DFT results

Task: estimate the HSE06 hybrid DFT result for the (110) surface of BaMgH4 (Cmcm) (11.8 Å film).
Answer: computed smallest direct gap 3.046 eV

Task: estimate the DFT (PBEsol) result for Ba3CaMg2 (P4/mmm).
Answer: energy of formation -0.04 eV/atom

Task: estimate the DFT (PBEsol) result for the (010) surface of Ba3Zn2P4 (C2/m) (4.3 Å film).
Answer: ionization energy 2.50 eV

Q: What does r2SCAN+D3(BJ) give for Mo2Se3S (P-1)?
A: The energy of formation is -0.67 eV/atom.

Task: estimate the r2SCAN meta-GGA result for the In2AlNP2(0 1 0) surface (Imm2) (thickness t = 7.9 Å).
Answer: computed smallest direct gap 0.440 eV

Task: estimate the PBEsol+DMFT result for K at the Ba position in BaYMnS4 (P21/m) (1/4 substitution).
Answer: largest lasting moment of a d shell in the paramagnet 3.508 μB and largest instantaneous moment of a d shell 3.689 μB

Q: What does DFT (PBEsol) give for Hf2Zr2CN (Cmmm)?
A: The lowest optical phonon at the zone centre (negative if imaginary) is 50.96 cm⁻¹.

Q: What does r2SCAN meta-GGA give for the (11-20) surface of Ni3Cu (R-3m) (4.9 Å film)?
A: The work function is 4.28 eV.

Task: estimate the r2SCAN meta-GGA result for a neutral In-site vacancy (site 1 of 6) in In6P2AsSb3 (Pmm2) (24-atom supercell).
Answer: mean outward shift of the defect site's first shell of neighbours -0.051 Å and largest shift of a host atom 0.185 Å

Q: What does PET-OMat-S+D3(BJ) (machine-learned potential) give for CuInTeS (P1)?
A: The shear modulus (Hill average) is 19.85 GPa, the Young's modulus (Hill average) is 53.41 GPa, the highest zone-centre vibration of the computed cell is 316.3 cm⁻¹, the Poisson's ratio (Hill average) is 0.345, the longitudinal speed of sound in a polycrystal is 3.868 km/s and the transverse speed of sound in a polycrystal is 1.879 km/s.

Q: What does DFT (PBEsol) give for the MgZr2In(1 0 0) surface (I4/mmm) (thickness t = 4.4 Å)?
A: The surface energy is 1.49 J/m2.

Q: What does MACE-MPA-0 (machine-learned potential) give for a neutral Hf antisite on the Ti site (next to 1 Hf, 6 In and 5 Ti) in Hf2Ti4In3 (C2/m) (27-atom supercell, referenced to the pure elements)?
A: The defect formation energy is 0.04 eV.

Q: What does TASK give for Li2FeBr4 (Cmmm)?
A: The largest spin moment on one atom is 3.675 μB.

Q: What does HSE06 hybrid DFT give for a 2D sheet of BiSb2GaTe6 (P1) (2-layer-thick film) (remark: doubtful: this k-mesh is coarse for a metal)?
A: The ionization energy is 5.37 eV.

Task: estimate the HISS result for a neutral O interstitial defect in NiAuZn6 (P4/mmm) (32-atom supercell).
Answer: density of states within about 0.4 eV of the Fermi level 0.207 states/eV per atom

Q: What does BEEF-vdW give for In substituting for Ga in YCoGa (P31m) (1 in 9) (remark: doubtful: it includes the strain energy of another functional's geometry)?
A: The substitution energy is 0.59 eV.

Q: What does N12-SX give for P substituting for O (site 2 of 2) in CaNi4O8 (R-3m) (12.5% P)?
A: The net spin moment of the cell is 1 μB.

Q: What does r2SCAN+SOC give for a neutral C interstitial defect in TiIrGe (Pnma) (24-atom supercell)?
A: The density of states within about 0.4 eV of the Fermi level is 0.573 states/eV per atom.

Task: estimate the DFT (PBEsol) result for Sn at the In position in La2Fe2In (P4/mbm) (1/6 substitution).
Answer: substitution energy -0.59 eV

Q: What does DFT (PBEsol) give for a film, in (001) orientation, of NiSi (approximately 8 Å thick, with Co on the outermost Ni sites)?
A: The work function is 4.60 eV.

Q: What does MS1 give for the Ta3Al2C(0 0 1) surface (P4132) (thickness t = 8.8 Å) (remark: doubtful: it includes the strain energy of another functional's geometry)?
A: The surface energy is 2.92 J/m2.

Q: What does DFT (PBEsol) give for ZrTi5N (Cm)?
A: The volume is 15.8 Å³/atom.

Q: What does r2SCAN meta-GGA give for vanadium at the Ti position (8-fold site) in D88 Ti5Si3 (1/30 substitution)?
A: The density of states within about 0.4 eV of the Fermi level is 0.631 states/eV per atom.

Q: What does HISS give for Sr2Ca4La (P3m1)?
A: The density of states within about 0.4 eV of the Fermi level is 1.053 states/eV per atom.

Q: What does DFT (PBEsol) give for the Pt2GeSi2(1 0 0) surface (P21/m) (thickness t = 11.9 Å)?
A: The surface energy is 1.08 J/m2.

Q: What does DFT (PBEsol) give for Ga at the In position (next to 3 As and 1 P) in In2Al4P3As3 (P3m1) (1/8 substitution)?
A: The substitution energy is -0.48 eV.

Q: What does DFT-LDA give for Pb substituting for Sn in MgCu4Sn (F-43m) (1 in 4)?
A: The density of states within about 0.4 eV of the Fermi level is 0.209 states/eV per atom.

Q: What does DFT (PBEsol) give for Mn3NiSe6 (R-3)?
A: The net moment is 0.84 μB/atom.

Q: What does r2SCAN meta-GGA give for Cs4Ca2Cl4IBr3 (Amm2)?
A: The volume is 38.8 Å³/atom.

Q: What does DFT (PBEsol) give for NbMo5 (C2/m)?
A: The bulk modulus is 265 GPa.

Q: What does MACE-MPA-0 (machine-learned potential) give for Mn3Co2Ge3 (P63/mcm)?
A: The elastic constant C44 is 48.24 GPa, the highest zone-centre vibration of the computed cell is 319.7 cm⁻¹, the Poisson's ratio (Hill average) is 0.253, the longitudinal speed of sound in a polycrystal is 5.066 km/s, the transverse speed of sound in a polycrystal is 2.915 km/s and the elastic Debye temperature is 411.6 K.

Q: What does optB88-vdW give for the NbW4(1 1 0) surface (C2/m) (thickness t = 8.5 Å)?
A: The density of states within about 0.2 eV of the Fermi level is 0.823 states/eV per atom.